Relaxed structures from a DFT study of interstitial H near the interface of GeO2 on Ge(111)

They can include metastable forms and reference structures, such as a clean host or a free molecule. Learned potentials proposed many of the starting structures, and made any amorphous part.

A periodic cell (Ge119H5O64, net moment 1 μB), relaxed in r2SCAN:
188
Lattice="12.0419 0 0 -2.007 10.4286 0 0.332 0.7601 27.855" pbc="T T T"
Ge 4.166 0.203 0.847
Ge 11.845 0.308 0.935
Ge 2.06 3.63 0.926
Ge 6.161 3.695 0.866
Ge 4.079 7.231 0.887
Ge -0.034 7.155 0.99
Ge 10.073 3.776 1.071
Ge 8.088 0.252 1.159
Ge 8.147 7.278 1.166
Ge -0.029 9.561 1.47
Ge 4.118 2.527 1.641
Ge 2.068 6.017 1.613
Ge 6.071 6.041 1.637
Ge 0.028 2.576 1.795
Ge 4.058 9.469 1.828
Ge 8.087 2.584 1.855
Ge 10.072 6.034 1.963
Ge 8.033 9.525 2.019
Ge 0.047 9.501 4.045
Ge 4.104 2.51 4.133
Ge 2.066 5.985 4.11
Ge 6.087 5.994 4.136
Ge 0.067 2.526 4.242
Ge 8.089 2.555 4.292
Ge 4.084 9.474 4.261
Ge 10.094 5.986 4.373
Ge 8.091 9.481 4.412
Ge 2.084 1.351 4.988
Ge 4.072 4.829 4.963
Ge 2.033 8.306 4.96
Ge 6.079 1.367 5.055
Ge 10.093 1.394 5.103
Ge 0.093 4.829 5.065
Ge 8.041 4.86 5.11
Ge 6.059 8.273 5.081
Ge 10.136 8.327 5.084
Ge 4.082 4.797 7.44
Ge 2.068 8.27 7.447
Ge 2.092 1.319 7.47
Ge 6.101 1.348 7.508
Ge 10.1 1.356 7.536
Ge 0.095 4.784 7.513
Ge 6.076 8.261 7.529
Ge 10.127 8.281 7.542
Ge 8.058 4.829 7.56
Ge 2.104 3.629 8.327
Ge 10.083 3.673 8.325
Ge 0.09 7.092 8.315
Ge 4.06 7.089 8.312
Ge 2.092 10.588 8.276
Ge 6.089 10.586 8.324
Ge 10.097 10.605 8.308
Ge 6.047 3.651 8.363
Ge 8.082 7.141 8.383
Ge 2.128 10.561 10.724
Ge 2.119 3.602 10.804
Ge 6.047 3.618 10.833
Ge 10.076 3.644 10.77
Ge 0.107 7.049 10.755
Ge 4.093 7.048 10.787
Ge 6.116 10.558 10.784
Ge 10.099 10.574 10.753
Ge 8.077 7.11 10.86
Ge 0.099 9.395 11.416
Ge 0.053 2.481 11.508
Ge 8.059 2.447 11.575
Ge 10.113 5.957 11.597
Ge 4.107 9.366 11.564
Ge 4.078 2.386 11.703
Ge 2.094 5.909 11.679
Ge 6.065 5.914 11.734
Ge 8.11 9.43 11.697
Ge 0.127 9.329 13.803
Ge 0.06 2.476 13.932
Ge 8.084 2.427 14.013
Ge 10.128 5.888 14.046
Ge 4.161 9.312 14.014
Ge 4.075 2.279 14.215
Ge 2.076 5.874 14.186
Ge 8.168 9.425 14.203
Ge 6.09 5.832 14.25
Ge 1.921 1.133 14.706
Ge 10.105 1.387 14.832
Ge 8.16 4.704 14.84
Ge 10.24 8.222 14.767
Ge 2.085 8.265 14.779
Ge 6.169 1.134 14.902
Ge 0.044 4.719 14.876
Ge 6.158 8.204 14.926
Ge 4.025 4.59 14.99
H 8.444 4.652 16.33
O 1.302 0.892 16.378
O 9.984 1.958 16.511
O -1.288 8.372 16.495
O 1.824 8.666 16.526
O 6.396 0.549 16.605
O 3.947 4.153 16.735
O 6.255 8.348 16.735
O 3.896 6.927 17.313
Ge -1.27 9.925 17.293
O 6.826 3.032 17.547
O 6.407 5.629 17.45
O 9.085 10.169 17.665
Ge 5.578 7.129 17.778
O 1.305 4.435 17.871
Ge 2.634 7.995 17.909
Ge 7.007 1.365 18.021
H -0.284 3.179 17.989
Ge 10.26 1.216 18.12
Ge 2.954 3.785 18.095
O 3.115 2.066 18.33
O 8.589 0.914 18.582
Ge 6.941 4.412 18.583
O 11.019 5.971 18.58
O 11.293 2.66 18.665
O -0.255 9.929 18.712
O 8.642 4.564 18.936
O 1.513 7.163 18.936
O 3.514 9.104 18.908
Ge 0.66 5.666 18.979
Ge 2.414 0.926 19.494
O 6.071 1.265 19.494
O 3.474 4.692 19.503
O 5.765 7.273 19.502
Ge 9.602 5.844 19.611
O 8.669 7.337 19.605
O 10.69 0.903 20.055
O 6.176 4.261 20.154
Ge 3.306 10.292 20.173
O 1.336 1.814 20.488
Ge 7.178 7.667 20.459
O 1.651 10.666 20.508
O 0.727 4.92 20.564
Ge 11.717 2.454 20.674
Ge 4.578 4.468 20.826
O 6.832 9.327 20.76
O 10.045 5.406 21.24
Ge 7.725 10.669 21.36
O 0.004 7.287 21.637
O 4.069 9.836 21.666
Ge -0.351 5.567 21.823
O 4.473 5.89 21.83
O 4.138 3.145 21.898
O 7.162 6.763 21.956
O 8.685 1.423 22.08
O 8.999 10.133 22.446
O 0.166 9.894 22.685
Ge 5.713 6.496 22.899
Ge 0.639 8.243 22.925
H 8.763 1.426 23.045
O 2.358 8.036 23.084
H -0.129 4.933 23.168
Ge 3.782 9.036 23.183
Ge 3.512 3.081 23.526
O 2.037 2.133 23.562
O 5.118 7.983 23.592
O 6.109 5.293 24.127
Ge -0.09 10.906 24.082
O 3.021 4.632 24.178
Ge 8.973 9.957 24.167
O -0.177 7.665 24.364
O 8.694 8.27 24.464
O 3.817 10.19 24.495
O 4.703 2.385 24.613
O -1.588 10.551 24.848
O 7.758 10.996 24.864
O 1.1 10.518 25.308
Ge 4.713 0.791 25.36
O 9.881 3.179 25.693
O -0.196 5.196 25.778
Ge 2.933 5.168 25.838
O 9.181 5.862 25.78
O 2.124 6.717 25.85
Ge 0.385 6.848 25.785
Ge 6.102 5.512 25.869
Ge 8.449 7.427 25.96
O 6.744 7.103 26.202
Ge 9.991 1.543 26.309
Ge 10.298 4.69 26.492
O 4.482 5.592 26.504
O 6.841 4.327 26.932
O 5.163 0.922 27.022
O 2.263 4.049 26.999
O 11.529 1.38 27.138
O -0.184 7.79 27.118
O 8.597 1.053 27.236
H 4.397 8.174 27.229
O 8.889 8.433 27.302

A periodic cell (Ge119H5O64, charge +1), relaxed in HSE06:
188
Lattice="12.0419 0 0 -2.007 10.4286 0 0.332 0.7601 27.855" pbc="T T T"
Ge 4.205 0.212 0.817
Ge 6.187 3.681 0.82
Ge 4.112 7.221 0.872
Ge 11.927 0.301 0.994
Ge 2.092 3.625 0.97
Ge -0.008 7.161 0.981
Ge 10.099 3.756 1.136
Ge 8.146 0.242 1.183
Ge 8.176 7.269 1.202
Ge 0.031 9.562 1.497
Ge 4.157 2.529 1.649
Ge 2.095 6.027 1.608
Ge 6.1 6.029 1.621
Ge 0.065 2.577 1.843
Ge 4.096 9.471 1.797
Ge 8.097 2.579 1.865
Ge 10.111 6.036 1.982
Ge 8.09 9.526 2.047
Ge 4.138 2.543 4.136
Ge 2.093 6.03 4.102
Ge 6.113 6.021 4.12
Ge 0.084 9.539 4.06
Ge 4.107 9.51 4.239
Ge 0.098 2.565 4.276
Ge 8.104 2.592 4.299
Ge 10.131 6.028 4.392
Ge 8.121 9.517 4.434
Ge 4.095 4.872 4.945
Ge 2.119 1.394 4.997
Ge 2.064 8.349 4.964
Ge 6.103 1.399 5.054
Ge 10.115 1.438 5.103
Ge 0.133 4.879 5.07
Ge 8.068 4.904 5.103
Ge 6.08 8.308 5.058
Ge 10.169 8.375 5.099
Ge 4.101 4.872 7.414
Ge 2.088 8.35 7.45
Ge 2.121 1.396 7.474
Ge 6.12 1.413 7.501
Ge 10.122 1.435 7.531
Ge 0.134 4.87 7.512
Ge 6.09 8.329 7.505
Ge 8.081 4.902 7.551
Ge 10.149 8.366 7.556
Ge 4.121 0.242 8.286
Ge 8.119 0.229 8.296
Ge 12.128 0.273 8.313
Ge 2.138 3.71 8.322
Ge 6.06 3.728 8.33
Ge 10.121 3.762 8.294
Ge 0.109 7.178 8.319
Ge 4.078 7.164 8.289
Ge 8.095 7.219 8.362
Ge 10.12 3.772 10.73
Ge 2.148 10.676 10.737
Ge 6.132 10.662 10.747
Ge 2.164 3.722 10.798
Ge 6.053 3.724 10.793
Ge 0.108 7.172 10.759
Ge 4.105 7.155 10.755
Ge 8.072 7.219 10.836
Ge 10.121 10.716 10.763
Ge 0.111 9.523 11.417
Ge 0.096 2.637 11.523
Ge 8.096 2.579 11.458
Ge 4.131 9.468 11.534
Ge 10.102 6.078 11.577
Ge 4.107 2.503 11.733
Ge 2.108 6.04 11.651
Ge 6.059 6.011 11.704
Ge 8.128 9.547 11.653
Ge 0.118 9.491 13.808
Ge 8.11 2.619 13.866
Ge 0.108 2.668 13.961
Ge 10.041 6.083 14.021
Ge 4.194 9.445 13.976
Ge 2.099 6.09 14.14
Ge 8.15 9.568 14.145
Ge 6.035 5.948 14.22
Ge 4.104 2.409 14.272
Ge 10.113 1.553 14.679
Ge 1.935 1.279 14.768
Ge 6.278 1.292 14.779
Ge 8.105 4.839 14.831
Ge 0.014 5.002 14.81
Ge 10.217 8.405 14.759
Ge 2.105 8.485 14.781
Ge 6.175 8.306 14.905
Ge 3.951 4.726 15.048
H 8.298 4.699 16.338
O 6.935 0.75 16.365
O 1.268 0.994 16.419
O 10.079 2.154 16.374
O -1.334 8.504 16.504
O 1.93 8.925 16.528
O 6.439 8.289 16.686
O 3.604 4.356 16.786
Ge 0.102 5.513 17.237
O 3.972 7.218 17.277
Ge -1.264 10.03 17.341
O 6.223 5.608 17.698
Ge 5.623 7.247 17.813
Ge 2.441 7.864 17.812
O 9.113 10.316 17.837
Ge 10.261 1.394 17.908
O 1.024 4.001 17.917
O 1.35 6.526 17.877
Ge 7.072 1.295 17.997
O 6.362 2.884 17.977
H 0.382 3.257 18.198
Ge 2.82 3.856 18.218
O 10.724 5.754 18.197
O 2.979 2.166 18.533
O 8.697 1.269 18.639
O -0.176 9.953 18.704
O 11.335 2.487 18.817
Ge 6.757 4.361 18.791
O 4.173 10.605 18.947
O 8.471 4.432 19.034
O 8.541 7.268 19.298
Ge 9.484 5.804 19.409
O 2.518 8.455 19.433
O 5.774 7.769 19.46
Ge 2.421 0.898 19.614
O 3.31 4.823 19.575
Ge 3.162 9.906 20.149
Ge 7.291 7.936 20.325
O 6.003 4.314 20.356
O 7.539 9.644 20.44
Ge 11.785 2.425 20.542
O 1.802 10.914 20.556
O 1.135 1.405 20.664
Ge 4.384 4.583 20.94
O 0.252 4.011 20.99
O 10.031 5.676 21.035
O 10.348 1.871 21.311
O 4.066 9.623 21.586
O 0.532 6.703 21.704
O 7.186 7.035 21.817
Ge 7.799 10.704 21.786
O 3.845 3.232 21.888
Ge -0.536 5.314 21.89
O 4.482 6.007 21.92
O 0.257 9.508 22.582
O 9.169 10.005 22.602
O 6.349 10.881 22.708
Ge 5.844 6.596 22.852
Ge 0.853 7.897 22.924
Ge 3.921 9.035 23.222
H 11.204 4.912 23.31
O 2.539 7.978 23.289
O 2.028 1.801 23.452
Ge 3.333 2.951 23.526
H 8.567 0.673 23.627
O 5.282 8.036 23.643
O 6.314 5.373 24.033
Ge 0.038 10.566 23.964
O 2.732 4.432 24.221
O -0.089 7.443 24.322
Ge 9.148 9.771 24.315
O 3.985 10.304 24.417
O 4.621 2.356 24.548
O 8.716 8.117 24.534
O -1.346 10.206 24.926
O 7.979 10.879 24.977
O 1.3 10.292 25.131
Ge 4.783 0.77 25.295
O 9.986 3.104 25.749
Ge 2.895 5.06 25.837
Ge 6.145 5.446 25.786
Ge 0.415 6.783 25.838
O -0.158 5.14 25.912
O 9.198 5.757 25.873
O 2.141 6.625 25.941
Ge 8.46 7.312 26.041
O 4.499 5.492 26.295
O 6.762 7.003 26.282
Ge 10.128 1.484 26.377
Ge 10.336 4.613 26.57
O 6.819 4.258 26.89
O 5.132 0.951 26.972
O 2.324 3.98 27.07
O -0.137 7.811 27.106
O 11.67 1.311 27.174
H 4.426 8.135 27.209
O 8.713 1.027 27.273
O 8.914 8.363 27.334

A periodic cell (Ge119H5O64, net moment 1 μB), relaxed in HSE06:
188
Lattice="12.0419 0 0 -2.007 10.4286 0 0.332 0.7601 27.855" pbc="T T T"
Ge 4.187 0.184 0.839
Ge 6.182 3.659 0.799
Ge 2.092 3.596 0.945
Ge 4.105 7.194 0.868
Ge 11.915 0.265 1
Ge -0.007 7.127 0.989
Ge 10.091 3.716 1.117
Ge 8.13 0.218 1.189
Ge 8.177 7.234 1.187
Ge 0.019 9.525 1.51
Ge 4.154 2.505 1.643
Ge 2.093 5.991 1.61
Ge 6.096 6 1.611
Ge 0.064 2.546 1.826
Ge 4.084 9.439 1.803
Ge 8.085 2.554 1.86
Ge 10.106 5.993 1.969
Ge 8.075 9.488 2.041
Ge 4.134 2.506 4.128
Ge 2.088 5.982 4.104
Ge 6.108 5.981 4.11
Ge 0.078 9.491 4.063
Ge 4.101 9.466 4.241
Ge 0.096 2.52 4.26
Ge 8.095 2.551 4.291
Ge 10.123 5.972 4.375
Ge 8.113 9.469 4.428
Ge 4.095 4.83 4.945
Ge 2.118 1.349 4.985
Ge 6.095 1.356 5.05
Ge 2.06 8.301 4.966
Ge 10.109 1.393 5.086
Ge 0.124 4.827 5.068
Ge 8.059 4.858 5.096
Ge 6.072 8.262 5.06
Ge 10.162 8.315 5.08
Ge 4.1 4.821 7.413
Ge 2.119 1.339 7.457
Ge 6.112 1.361 7.497
Ge 10.116 1.377 7.513
Ge 0.121 4.803 7.511
Ge 8.07 4.843 7.542
Ge 2.085 8.291 7.451
Ge 6.083 8.272 7.507
Ge 10.143 8.289 7.529
Ge 2.136 3.652 8.308
Ge 6.054 3.672 8.337
Ge 10.101 3.698 8.3
Ge 0.105 7.112 8.31
Ge 4.073 7.107 8.305
Ge 2.108 10.613 8.283
Ge 6.106 10.604 8.288
Ge 10.118 10.623 8.259
Ge 8.089 7.155 8.357
Ge 10.095 3.691 10.738
Ge 0.111 7.09 10.748
Ge 2.138 10.613 10.734
Ge 6.129 10.6 10.738
Ge 10.119 10.621 10.69
Ge 2.151 3.652 10.777
Ge 6.04 3.661 10.803
Ge 4.092 7.086 10.775
Ge 8.073 7.135 10.828
Ge 0.087 2.526 11.437
Ge 0.098 9.442 11.389
Ge 8.065 2.501 11.502
Ge 4.129 9.413 11.528
Ge 10.109 6.004 11.578
Ge 8.136 9.47 11.608
Ge 4.088 2.442 11.733
Ge 6.057 5.949 11.722
Ge 2.095 5.954 11.674
Ge 0.117 2.602 13.842
Ge 0.126 9.405 13.776
Ge 8.077 2.514 13.928
Ge 10.107 5.97 14.015
Ge 4.197 9.38 13.968
Ge 8.191 9.489 14.088
Ge 6.043 5.876 14.243
Ge 2.028 5.963 14.166
Ge 4.076 2.354 14.273
Ge 10.149 1.473 14.592
Ge 1.906 1.202 14.692
Ge 10.236 8.302 14.741
Ge 2.109 8.374 14.714
Ge 8.136 4.777 14.812
Ge 6.207 8.263 14.844
Ge 6.207 1.199 14.863
Ge -0.007 4.832 14.956
Ge 3.943 4.677 15.066
O 1.24 0.948 16.348
O 10.121 2.093 16.28
H 8.37 4.677 16.315
O 1.894 8.885 16.435
O 10.669 8.464 16.506
O 6.554 0.635 16.552
O 6.49 8.406 16.622
O 3.711 4.357 16.832
O 4.045 7.285 17.175
Ge -1.27 10.009 17.312
Ge 0.067 5.959 17.413
O 6.346 5.76 17.604
O 6.664 3.102 17.666
Ge 5.681 7.361 17.75
Ge 10.277 1.403 17.843
Ge 2.551 7.981 17.77
O 1.044 4.184 17.875
O 9.14 10.329 17.878
Ge 7.044 1.44 18.008
H 0.409 3.452 18.09
Ge 2.78 3.904 18.204
O 1.505 6.683 18.176
O 8.694 1.206 18.51
O 2.908 2.196 18.519
O 11.266 2.566 18.749
Ge 6.87 4.496 18.669
O -0.157 9.955 18.659
O 11.011 5.976 18.794
O 8.561 4.621 19.028
O 2.926 8.829 19.213
O 6.142 0.994 19.41
O 5.805 7.835 19.413
O 8.63 7.432 19.471
Ge 2.344 0.926 19.588
O 3.302 4.805 19.597
Ge 9.524 5.94 19.647
O 6.045 4.329 20.194
Ge 3.193 10.213 20.198
Ge 7.264 8.046 20.359
Ge 11.707 2.485 20.463
O 7.367 9.764 20.482
O 1.016 1.406 20.598
O 1.655 10.912 20.616
Ge 4.461 4.575 20.87
O 0.199 4.04 20.977
O 10.281 1.96 21.284
O 9.892 5.636 21.317
O 4.018 9.748 21.639
O 0.459 6.721 21.717
O 7.155 7.119 21.837
Ge 7.711 10.823 21.805
O 4.03 3.229 21.889
O 4.52 6.003 21.852
Ge -0.56 5.296 21.96
O 0.173 9.515 22.583
O 9.077 10.057 22.578
Ge 5.818 6.621 22.839
O 6.304 11.037 22.784
Ge 0.796 7.916 22.921
Ge 3.872 9.063 23.227
O 2.489 8.007 23.259
O 2.098 1.846 23.371
H 11.367 4.851 23.396
Ge 3.419 2.976 23.491
O 5.22 8.042 23.636
H 8.562 0.727 23.711
Ge 0.023 10.628 23.923
O 6.288 5.39 24.016
O 2.805 4.453 24.189
O -0.11 7.46 24.346
Ge 9.131 9.799 24.282
O 8.801 8.122 24.516
O 3.958 10.273 24.48
O 4.648 2.368 24.579
O -1.389 10.347 24.869
O 7.928 10.822 25.017
O 1.261 10.331 25.113
Ge 4.759 0.775 25.315
O 10.005 3.076 25.729
Ge 2.926 5.062 25.816
Ge 6.156 5.464 25.77
O 9.212 5.74 25.848
Ge 0.423 6.771 25.835
O -0.143 5.125 25.925
O 2.15 6.616 25.916
Ge 8.499 7.309 26.01
O 6.795 7.019 26.238
O 4.516 5.518 26.307
Ge 10.113 1.463 26.384
Ge 10.34 4.589 26.552
O 6.828 4.266 26.867
O 5.097 0.934 26.993
O 2.35 3.969 27.038
O -0.117 7.797 27.11
O 11.651 1.279 27.183
H 4.416 8.115 27.206
O 8.686 1.043 27.279
O 8.942 8.336 27.327

A periodic cell (Ge119H5O64, charge -1), relaxed in HSE06:
188
Lattice="12.0419 0 0 -2.007 10.4286 0 0.332 0.7601 27.855" pbc="T T T"
Ge 4.164 0.199 0.858
Ge 2.062 3.633 0.932
Ge 6.16 3.703 0.869
Ge 4.077 7.23 0.899
Ge 11.843 0.307 0.952
Ge -0.029 7.158 1.016
Ge 10.068 3.78 1.076
Ge 8.084 0.258 1.166
Ge 8.146 7.274 1.177
Ge -0.031 9.565 1.493
Ge 4.119 2.527 1.647
Ge 2.07 6.015 1.637
Ge 6.069 6.042 1.654
Ge 0.026 2.579 1.8
Ge 4.057 9.47 1.839
Ge 8.082 2.588 1.864
Ge 10.071 6.034 1.979
Ge 8.026 9.524 2.029
Ge 4.095 2.507 4.138
Ge 2.058 5.982 4.126
Ge 6.078 5.991 4.146
Ge 0.038 9.5 4.057
Ge 0.059 2.523 4.246
Ge 8.08 2.554 4.299
Ge 4.075 9.472 4.269
Ge 10.086 5.982 4.386
Ge 8.078 9.476 4.422
Ge 2.076 1.35 4.996
Ge 4.063 4.825 4.974
Ge 2.023 8.304 4.968
Ge 6.069 1.365 5.06
Ge 10.084 1.389 5.107
Ge 0.085 4.824 5.074
Ge 8.03 4.856 5.117
Ge 6.046 8.269 5.089
Ge 10.127 8.325 5.091
Ge 4.064 4.791 7.446
Ge 2.051 8.265 7.45
Ge 2.078 1.315 7.475
Ge 6.084 1.342 7.51
Ge 10.086 1.348 7.538
Ge 0.081 4.775 7.518
Ge 6.055 8.25 7.534
Ge 10.113 8.275 7.545
Ge 8.041 4.821 7.562
Ge 2.089 3.622 8.335
Ge 10.065 3.664 8.325
Ge 0.074 7.085 8.315
Ge 4.038 7.083 8.323
Ge 2.077 10.581 8.28
Ge 6.072 10.577 8.322
Ge 10.085 10.599 8.312
Ge 6.029 3.645 8.365
Ge 8.065 7.133 8.379
Ge 2.106 10.552 10.728
Ge 2.087 3.595 10.806
Ge 6.019 3.606 10.83
Ge 10.06 3.637 10.763
Ge 0.086 7.031 10.75
Ge 4.049 7.031 10.798
Ge 8.06 7.089 10.849
Ge 6.093 10.547 10.778
Ge 10.086 10.574 10.755
Ge 0.08 9.377 11.412
Ge 0.028 2.471 11.528
Ge 8.038 2.439 11.557
Ge 10.091 5.947 11.595
Ge 4.085 9.353 11.565
Ge 4.048 2.379 11.701
Ge 2.058 5.892 11.711
Ge 6.038 5.907 11.716
Ge 8.094 9.413 11.665
Ge 0.111 9.317 13.803
Ge 0.035 2.601 13.945
Ge 8.063 2.416 13.993
Ge 10.202 5.817 14.023
Ge 4.125 9.292 14.018
Ge 4.026 2.269 14.211
Ge 1.903 5.789 14.208
Ge 6.051 5.803 14.223
Ge 8.161 9.406 14.155
Ge 1.842 1.138 14.658
Ge 10.216 8.168 14.715
Ge 10.111 1.375 14.757
Ge 8.159 4.716 14.772
Ge 2.059 8.194 14.767
Ge 6.134 1.132 14.875
Ge 6.15 8.183 14.874
Ge 3.952 4.598 14.956
Ge -0.057 4.686 15.3
O 1.246 0.859 16.335
H 8.412 4.65 16.27
O 9.92 1.857 16.458
O 10.697 8.351 16.452
O 1.833 8.585 16.525
O 6.335 0.604 16.597
O 3.928 4.159 16.709
O 6.282 8.325 16.681
Ge -1.297 9.894 17.25
O 3.949 6.934 17.355
O 6.439 5.628 17.479
O 6.912 3.045 17.588
O 9.083 10.131 17.717
Ge 5.634 7.14 17.765
H 11.599 3.181 17.887
Ge 2.668 7.986 17.913
Ge 6.995 1.365 18.009
O 1.358 4.429 17.987
Ge 10.216 1.168 18.065
Ge 2.993 3.767 18.094
O 3.107 2.045 18.292
O 8.56 0.843 18.547
O 11.239 2.615 18.585
Ge 7.018 4.432 18.599
O -0.248 9.906 18.645
O 11.101 6.019 18.683
O 8.708 4.645 18.935
O 3.513 9.141 18.889
O 1.609 7.155 18.999
Ge 0.735 5.676 19.059
Ge 2.392 0.903 19.431
O 6.061 1.283 19.485
O 3.576 4.613 19.511
O 5.855 7.34 19.476
Ge 9.662 5.892 19.662
O 8.747 7.389 19.692
O 10.633 0.941 20.06
O 6.272 4.286 20.177
Ge 3.285 10.315 20.152
O 1.289 1.77 20.409
Ge 7.227 7.708 20.482
O 1.628 10.675 20.466
Ge 11.695 2.471 20.584
O 0.801 4.956 20.652
Ge 4.668 4.443 20.833
O 6.848 9.339 20.866
O 10.076 5.392 21.279
Ge 7.726 10.713 21.393
O -0.012 7.281 21.693
O 4.026 9.867 21.657
O 4.522 5.871 21.819
O 4.25 3.143 21.935
Ge -0.329 5.555 21.871
O 7.181 6.779 21.962
O 8.699 1.461 22.138
O 9.012 10.196 22.469
O 0.166 9.895 22.696
Ge 5.734 6.508 22.889
Ge 0.643 8.253 22.946
H 8.771 1.441 23.1
O 2.36 8.062 23.093
H -0.122 4.929 23.224
Ge 3.786 9.052 23.166
O 2.104 2.148 23.529
Ge 3.575 3.09 23.534
O 5.116 7.993 23.555
O 6.121 5.322 24.133
Ge -0.066 10.937 24.065
O 3.064 4.624 24.196
Ge 9.002 9.997 24.18
O -0.149 7.697 24.401
O 8.758 8.31 24.488
O 3.823 10.193 24.487
O 4.735 2.387 24.642
O -1.571 10.635 24.833
O 7.77 10.996 24.896
O 1.119 10.543 25.285
Ge 4.735 0.789 25.367
O 9.904 3.187 25.71
O -0.197 5.219 25.797
Ge 2.957 5.177 25.843
O 9.186 5.873 25.788
O 2.134 6.71 25.841
Ge 0.402 6.859 25.804
Ge 6.117 5.54 25.869
Ge 8.47 7.443 25.957
O 6.765 7.129 26.174
Ge 9.994 1.555 26.326
Ge 10.3 4.704 26.496
O 4.5 5.619 26.498
O 6.841 4.361 26.939
O 5.149 0.894 27.033
O 2.288 4.07 27.005
O -0.146 7.791 27.143
O 8.598 1.087 27.248
O 11.519 1.36 27.158
H 4.394 8.17 27.24
O 8.903 8.411 27.32

A periodic cell (Ge119H5O64, charge -1), relaxed in HSE06:
188
Lattice="12.0419 0 0 -2.007 10.4286 0 0.332 0.7601 27.855" pbc="T T T"
Ge 4.175 0.157 0.832
Ge 6.175 3.647 0.8
Ge 2.086 3.578 0.921
Ge 4.096 7.176 0.866
Ge 11.9 0.24 0.989
Ge -0.012 7.107 0.997
Ge 10.082 3.696 1.108
Ge 8.118 0.2 1.182
Ge 8.173 7.216 1.189
Ge 0.007 9.504 1.514
Ge 4.145 2.483 1.63
Ge 2.088 5.967 1.61
Ge 6.089 5.985 1.613
Ge 0.058 2.524 1.809
Ge 4.073 9.419 1.804
Ge 8.076 2.534 1.857
Ge 10.099 5.968 1.969
Ge 8.061 9.469 2.042
Ge 4.123 2.476 4.12
Ge 2.079 5.95 4.102
Ge 6.099 5.954 4.108
Ge 0.067 9.461 4.064
Ge 0.087 2.489 4.248
Ge 4.091 9.436 4.242
Ge 8.085 2.521 4.288
Ge 10.113 5.938 4.371
Ge 8.101 9.439 4.429
Ge 4.087 4.8 4.944
Ge 2.108 1.319 4.983
Ge 6.083 1.327 5.049
Ge 2.049 8.268 4.967
Ge 10.1 1.364 5.087
Ge 0.114 4.793 5.066
Ge 8.047 4.827 5.094
Ge 6.061 8.231 5.067
Ge 10.151 8.28 5.075
Ge 4.09 4.787 7.411
Ge 2.107 1.3 7.455
Ge 6.098 1.325 7.497
Ge 10.105 1.341 7.515
Ge 0.109 4.762 7.509
Ge 8.057 4.806 7.537
Ge 2.074 8.249 7.451
Ge 6.072 8.231 7.514
Ge 10.134 8.241 7.521
Ge 10.106 10.571 8.249
Ge 2.128 3.614 8.304
Ge 6.042 3.636 8.338
Ge 10.084 3.663 8.302
Ge 0.096 7.069 8.314
Ge 4.06 7.069 8.321
Ge 2.095 10.57 8.281
Ge 6.093 10.566 8.288
Ge 8.082 7.113 8.363
Ge 10.082 3.651 10.739
Ge 2.119 10.562 10.732
Ge 6.113 10.555 10.738
Ge 10.105 10.553 10.675
Ge 2.133 3.605 10.768
Ge 6.026 3.621 10.803
Ge 0.104 7.031 10.752
Ge 4.066 7.037 10.799
Ge 8.074 7.078 10.836
Ge 0.07 2.454 11.39
Ge 0.084 9.383 11.395
Ge 8.048 2.455 11.501
Ge 4.112 9.375 11.541
Ge 10.109 5.957 11.617
Ge 8.117 9.415 11.608
Ge 4.073 2.393 11.717
Ge 2.075 5.891 11.711
Ge 6.048 5.91 11.725
Ge 0.108 2.609 13.77
Ge 0.122 9.342 13.786
Ge 8.066 2.454 13.928
Ge 4.164 9.335 13.987
Ge 10.21 5.854 14.059
Ge 8.18 9.428 14.089
Ge 4.06 2.306 14.25
Ge 1.918 5.824 14.209
Ge 6.05 5.825 14.245
Ge 10.166 1.426 14.537
Ge 1.869 1.169 14.622
Ge 2.093 8.246 14.693
Ge 10.225 8.224 14.732
Ge 8.161 4.736 14.778
Ge 6.178 8.222 14.84
Ge 6.185 1.163 14.899
Ge 3.943 4.635 15.022
Ge -0.034 4.63 15.232
O 10.101 2.07 16.219
O 1.217 0.97 16.3
H 8.363 4.617 16.284
O 1.887 8.788 16.398
O 10.581 8.496 16.508
O 6.49 0.699 16.627
O 6.349 8.441 16.629
O 3.851 4.254 16.788
O 3.968 7.122 17.28
Ge -1.308 10.051 17.279
O 6.421 5.812 17.575
Ge 0.106 6.424 17.624
O 6.705 3.18 17.67
Ge 10.279 1.474 17.814
Ge 5.624 7.345 17.764
Ge 2.601 8.085 17.825
O 9.137 10.397 17.916
H 0.568 3.652 18.025
O 1.234 4.365 17.998
Ge 7.037 1.52 18.055
Ge 2.912 3.876 18.178
O 8.704 1.275 18.502
O 3.011 2.162 18.487
O 1.442 7.134 18.648
O -0.162 9.967 18.601
O 11.28 2.651 18.686
Ge 6.957 4.571 18.658
O 3.353 9.277 18.819
O 8.654 4.71 18.974
O 11.079 6.14 19.022
O 5.782 7.751 19.447
Ge 2.371 0.917 19.534
O 6.213 1.266 19.575
O 3.493 4.772 19.555
O 8.634 7.493 19.571
Ge 9.541 6.007 19.737
O 6.212 4.455 20.237
Ge 3.284 10.349 20.162
Ge 11.73 2.523 20.385
Ge 7.217 8.072 20.385
O 1.051 1.453 20.529
O 7.232 9.799 20.456
O 1.659 10.823 20.57
Ge 4.596 4.586 20.867
O 0.199 4.046 21.008
O 10.312 1.967 21.21
O 9.834 5.593 21.406
O 4.023 9.672 21.575
Ge 7.663 10.871 21.741
O 0.406 6.719 21.751
O 4.186 3.233 21.899
O 4.533 6.005 21.869
O 7.139 7.211 21.907
Ge -0.59 5.276 21.992
O 8.983 10.032 22.525
O 0.113 9.528 22.565
O 8.284 0.737 22.735
Ge 5.801 6.656 22.867
Ge 0.742 7.935 22.921
Ge 3.83 9.075 23.192
O 2.162 1.882 23.284
O 2.435 8.042 23.251
H 11.385 4.826 23.43
Ge 3.477 3.009 23.467
H 8.544 0.831 23.661
O 5.153 8.052 23.674
Ge 0.003 10.682 23.87
O 6.283 5.412 24.029
O 2.837 4.479 24.161
Ge 9.095 9.83 24.23
O -0.138 7.502 24.372
O 3.906 10.327 24.403
O 8.846 8.147 24.522
O 4.634 2.407 24.638
O -1.448 10.484 24.776
O 7.884 10.822 24.996
O 1.209 10.372 25.093
Ge 4.725 0.785 25.305
O 10 3.071 25.722
Ge 2.936 5.072 25.796
Ge 6.159 5.484 25.779
O 9.211 5.745 25.84
Ge 0.416 6.774 25.831
O -0.148 5.126 25.923
O 2.144 6.618 25.893
Ge 8.516 7.325 26.003
O 6.809 7.041 26.231
O 4.517 5.539 26.316
Ge 10.094 1.451 26.369
Ge 10.333 4.586 26.543
O 6.828 4.277 26.866
O 5.086 0.861 26.985
O 2.355 3.969 27.009
O -0.115 7.79 27.118
O 11.628 1.246 27.172
H 4.407 8.1 27.205
O 8.668 1.037 27.27
O 8.954 8.332 27.335
